Be-doped wurtzite ZnO with Be on 8.33% of cation sites, (0001) epitaxial film, biaxial strain of -1%, alloy modelled by one Zn44Be4O48 SQS, spatially uniform P reversal passing through hexagonal BN-like layers
functional: GGA-PBEsol
remark: not checked against measurements
energy barrier for polarization reversal: 278.8 meV per formula unit
end-point energy difference of the switching path (final minus initial) at fixed dopant arrangement: 0.0 meV per formula unit
half of the polarisation reversal 2P_s along the c-axis: 92.3 μC/cm2

Zr-substituted wurtzite AlN (cation-site fraction 6.25%) with compensating cation vacancies (cation-site fraction 2.08%), (0001) epitaxial film, +2% biaxial strain, alloy modeled by one Al44Zr3N48 SQS, polarization reversal of 48 formula units along the lowest path found without constraints
functional: HSE06 on r2SCAN+rVV10 geometries
remark: not checked against measurements
energy barrier for polarization reversal: 63.6 meV per formula unit

Al,W-codoped polar orthorhombic HfO2 (Pca2₁) with 6.25% Al and 3.12% W on the cation sites, 0 GPa, one Hf29Al2WO64 quasirandom supercell, spatially uniform +P to −P switching, tetragonal pathway
functional: r2SCAN+rVV10
remark: not checked against measurements; the tetragonal structure is distorted
energy barrier for polarization reversal: 46.1 meV per formula unit
end-point energy difference of the switching path (final minus initial) at fixed dopant arrangement: 9.8 meV per formula unit
half of the polarisation reversal 2P_s along the c-axis: 48.7 μC/cm2

wurtzite AlN with Mg on 6.25% of the cation sites and Mo on 2.08% of the cation sites, stress-free, one quasi-random Al44Mg3MoN48 cell, uniform polarization reversal through the layered hexagonal structure
functional: r2SCAN+rVV10
remark: not checked against measurements
energy barrier for polarization reversal: 179.1 meV per formula unit
end-point energy difference of the switching path (final minus initial) at fixed dopant arrangement: -5.1 meV per formula unit
half of the polarisation reversal 2P_s along the c-axis: 131.9 μC/cm2

substoichiometric polar Pca2_1 ZrO2 with uncompensated oxygen vacancies occupying 3.12% of the O sublattice, (111) film at -2% biaxial strain, Zr32O62 cell, lowest unconstrained path found for polarization reversal in 32 formula units
functional: r²SCAN
remark: not checked against measurements; the path passes a structure below both polar states; a path that begins at a vacancy wasn't tried
energy barrier for polarization reversal: 22.6 meV per formula unit

polar o-ZrO2 with 6.25% of the cations replaced by In and 1.56% of the O sites left vacant as compensation, (111) film, 0% biaxial strain, Zr30In2O63 SQS cell, homogeneous polarization switching with polar and spacer layers interchanged
functional: r2SCAN+rVV10
remark: not checked against measurements
energy barrier for polarization reversal: 35.1 meV per formula unit
end-point energy difference of the switching path (final minus initial) at fixed dopant arrangement: 9.6 meV per formula unit
half of the polarisation reversal 2P_s along the c-axis: 49.6 μC/cm2
Ps along the film normal: 28.9 μC/cm2

polar o-HfO2 with 6.25% of the cations replaced by Nd and 1.56% of the O sites left vacant as compensation, (111) epitaxial film, 0% biaxial strain, alloy modeled by one Hf30Nd2O63 SQS, polarization reversal of 32 formula units along the lowest path found without constraints
functional: r2SCAN+rVV10
remark: not checked against measurements
energy barrier for polarization reversal: 47.5 meV per formula unit

polar orthorhombic (Pca21) ZrO2 with Ca on 6.25% of the cation sites and compensating vacancies on 3.12% of the O sites, (001) film at +2% biaxial strain, one quasi-random Zr30Ca2O62 cell, uniform polarization reversal with the polar and spacer layers swapping roles
functional: r2SCAN+rVV10
remark: not checked against measurements; the polar phase is strongly distorted
energy barrier for polarization reversal: 21.0 meV per formula unit
end-point energy difference of the switching path (final minus initial) at fixed dopant arrangement: 19.3 meV per formula unit
half of the polarisation reversal 2P_s along the c-axis: 34.6 μC/cm2